DFT results

second intermediate in the aqueous cleavage of the Si-Si bond of SiF-Si under the dimer of a nine-atom cage cut from Si(100) and capped with H (a cluster model of silicon) by HF2⁻, 3 further explicit waters, etchant at 1 mol/L, associative path; at this point: with the bond broken and a new group on the center; B3LYP-D4/C-PCM; Si-Si distance (bond to the leaving group): 3.839 Å
first transition state in the aqueous oxidation of the Si-Si bond of Si(SiH3)(OH)2-SiH3 (a cluster model of silicon) by H2O2, 3 further explicit waters, etchant at 1 mol/L, multistep oxidation; at this point: Si-O forms and H transfer; B3LYP-D4/C-PCM; Si-Si distance (bond to the leaving group): 2.359 Å; magnitude of the imaginary frequency: 360 cm-1; Si-O distance (forming bond): 2.000 Å; angle between the forming bond and the bond to the leaving group: 88 degrees
third transition state in the aqueous cleavage of the Si-Si bond of Si(SiH3)F2-SiH3 (a cluster model of silicon) by water (helped by F⁻), 3 further explicit waters, etchant at 1 mol/L, associative path; at this point: H transfer; B3LYP-D4/C-PCM; Si-Si distance (bond to the leaving group): 4.175 Å; magnitude of the imaginary frequency: 560 cm-1
first transition state in the aqueous cleavage of the Si-Si bond of Si(SiH3)F2-SiH3 (a cluster model of silicon) by water, 3 further explicit waters, in pure water, associative path; at this point: Si-O forms and 2 H transfers; B3LYP-D4/C-PCM; Si-Si distance (bond to the leaving group): 2.357 Å; magnitude of the imaginary frequency: 524 cm-1; Si-O distance (forming bond): 1.834 Å; angle between the forming bond and the bond to the leaving group: 92 degrees
first intermediate in the aqueous cleavage of the Si-Si bond of Si(OH)3-SiH3 (a cluster model of silicon) by water (helped by F⁻), 3 further explicit waters, etchant at 1 mol/L, associative path; at this point: adduct; B3LYP-D4/C-PCM; Si-Si distance (bond to the leaving group): 2.355 Å
the second transition state in the aqueous cleavage of the Si-Si bond of Si(SiH3)F2-SiH3 (a cluster model of silicon) by water (helped by NH3), 3 further explicit waters, etchant at 1 mol/L, associative path; at this point: Si-Si breaks and H transfer; B3LYP-D4/C-PCM; Si-Si distance (bond to the leaving group): 3.377 Å; magnitude of the imaginary frequency: 103 cm-1
second intermediate in the aqueous oxidation of the Si-Si bond of Si(OH)3-SiH3 (a cluster model of silicon) by H2O2 with HCl, 3 further explicit waters, etchant at 1 mol/L, its parts already together, multistep oxidation; at this point: adduct; B3LYP-D4/C-PCM; Si-Si distance (bond to the leaving group): 2.350 Å
the first intermediate in the aqueous cleavage of the Si-Si bond of Si(OH)-Si at a corner of a ten-atom cage cut from silicon and capped with H, as on a (111) face (a cluster model of silicon) by HF2⁻, 3 further explicit waters, etchant at 1 mol/L, associative path; at this point: adduct; B3LYP-D4/C-PCM; Si-Si distance (bond to the leaving group): 2.497 Å; Si-F distance (new bond): 1.835 Å; angle between the new bond and the bond to the leaving group: 176 degrees
first intermediate in the aqueous cleavage of the Si-Si bond of Si(OH)-Si under the dimer of a nine-atom cage cut from Si(100) and capped with H (a cluster model of silicon) by F⁻, 3 further explicit waters, etchant at 1 mol/L, associative path; at this point: adduct; B3LYP-D4/C-PCM; Si-Si distance (bond to the leaving group): 2.471 Å; Si-F distance (new bond): 1.843 Å; angle between the new bond and the bond to the leaving group: 176 degrees
second intermediate in the aqueous cleavage of the Si-Si bond of Si(SiH3)F2-SiH3 (a cluster model of silicon) by OH⁻, 3 further explicit waters, etchant at 1 mol/L, associative path; at this point: with the bond broken and a new group on the center; B3LYP-D4/C-PCM; Si-Si distance (bond to the leaving group): 4.760 Å; Si-O distance (new bond): 1.606 Å; angle between the new bond and the bond to the leaving group: 81 degrees
gaseous Si2Cl6⁺, doublet, cation of: hexachlorodisilane (HCDS); ωB97X-D3(BJ); Si-Si distance: 2.616 Å; Si-Cl distance (center to ligand): 1.980 Å; Cl-Si-Cl angle (at the central atom): 116 degrees; Cl-Si-Si angle (at the central atom): 101 degrees
second intermediate in the aqueous cleavage of the Si-Si bond of Si(SiH3)(OH)F-SiH3 (a cluster model of silicon) by OH⁻, 3 further explicit waters, etchant at 1 mol/L, associative path; at this point: with the bond broken and a new group on the center; B3LYP-D4/C-PCM; Si-Si distance (bond to the leaving group): 4.140 Å
homogeneous gas reaction in which RhCl(CO) oxidatively adds Si2H6 to afford Rh(SiH3)2Cl(CO); ωB97X-D3(BJ); Si-Si distance (broken bond, in the product): 3.06 Å; Si-Si Mayer bond order (broken bond, in the product): 0.10; Rh-Si distance (new bond in the product): 2.29 Å; Hirshfeld charge on the Rh in the product: 0.23 e
second intermediate in the aqueous cleavage of the Si-Si bond of SiH(SiH3)2-SiH3 (a cluster model of silicon) by F⁻ with NH4⁺, 3 further explicit waters, etchant at 1 mol/L, its parts already together, associative path; at this point: with the bond broken and a new group on the center; B3LYP-D4/C-PCM; Si-Si distance (bond to the leaving group): 4.437 Å
intermediate in the aqueous cleavage of the Si-Si bond of SiH2(OH)-SiH2BH3⁻ (a cluster model of boron-doped silicon) by HF, 3 further explicit waters, etchant at 1 mol/L, associative path; at this point: adduct; B3LYP-D4/C-PCM; Si-Si distance (bond to the leaving group): 2.361 Å; Si-F distance (new bond): 1.940 Å; angle between the new bond and the bond to the leaving group: 88 degrees
the third transition state in the aqueous cleavage of the Si-Si bond of SiH2(OH)-SiH3 (a cluster model of silicon) by OH⁻, 3 further explicit waters, etchant at 1 mol/L, associative path; at this point: H transfer; B3LYP-D4/C-PCM; Si-Si distance (bond to the leaving group): 4.008 Å; magnitude of the imaginary frequency: 1053 cm-1
third transition state in the aqueous cleavage of the Si-Si bond of SiH2(SiH3)-SiH3 (a cluster model of silicon) by HF2⁻, 3 further explicit waters, etchant at 1 mol/L, associative path; at this point: Si-F forms and H transfer; B3LYP-D4/C-PCM; Si-Si distance (bond to the leaving group): 4.274 Å; magnitude of the imaginary frequency: 120 cm-1; Si-F distance (forming bond): 2.406 Å; angle between the forming bond and the bond to the leaving group: 92 degrees
the intermediate in the aqueous oxidation of the Si-Si bond of SiH2(OH)-Si(OH)3 (a cluster model of silicon) by peracetic acid, 3 further explicit waters, etchant at 1 mol/L, multistep oxidation; at this point: with the bond whole; B3LYP-D4/C-PCM; Si-Si distance (bond to the leaving group): 2.380 Å
gas-phase addition TS for OsO4 + Si2H6 → OsO2(SiH3O)2, S = 0 pathway; ωB97X-D3(BJ); Si-Si distance (breaking bond): 2.43 Å; Si-Si Mayer bond order (breaking bond): 0.71; Si-O distance (forming bond): 2.30 Å; Si-O Mayer bond order (forming bond): 0.29
gaseous Si2H3⁺, singlet, cation of: disilenyl radical; ωB97X-D3(BJ); Si-Si distance: 2.265 Å; shortest Si-H bond length: 1.477 Å
second intermediate in the aqueous cleavage of the Si-Si bond of SiH2(SiH3)-SiH3 (a cluster model of silicon) by F⁻, 1 further explicit water, etchant at 1 mol/L, associative path; at this point: with the bond broken and a new group on the center; B3LYP-D4/C-PCM; Si-Si distance (bond to the leaving group): 3.648 Å; Si-F distance (new bond): 1.665 Å; angle between the new bond and the bond to the leaving group: 172 degrees
gas-phase silylation Si(CH3)3(N(CH3)2) + Si2H6 → CH3N(CH3)Si(CH3)2SiH3 + SiH3CH3; ωB97X-D3(BJ); Si-Si distance (new bond in the first product): 2.35 Å; Si-Si Mayer bond order (new bond in the first product): 0.92; Hirshfeld charge on the Si at the reaction site in the first product: 0.32 e; Si-C distance (new bond in the second product): 1.87 Å; Si-C Mayer bond order (new bond in the second product): 1.10; Hirshfeld charge on the Si in the second product: 0.31 e
second intermediate in the aqueous cleavage of the Si-Si bond of SiH2(OH)-SiH2SiH3 (a cluster model of silicon) by OH⁻, 3 further explicit waters, etchant at 1 mol/L, associative path; at this point: with the bond broken and a new group on the center; B3LYP-D4/C-PCM; Si-Si distance (bond to the leaving group): 4.138 Å
first transition state in the aqueous cleavage of the Si-Si bond of Si(SiH3)(OH)2-SiH3 (a cluster model of silicon) by HF2⁻ with NH4⁺, 3 further explicit waters, etchant at 1 mol/L, its parts already together, associative path; at this point: Si-F forms; B3LYP-D4/C-PCM; Si-Si distance (bond to the leaving group): 2.350 Å; magnitude of the imaginary frequency: 62 cm-1; Si-F distance (forming bond): 2.627 Å; angle between the forming bond and the bond to the leaving group: 78 degrees